r²SCAN gives the (001) Hf$_2$NbSn surface (No. 63) a γ$_{surf}$ of 1.78 J m-2.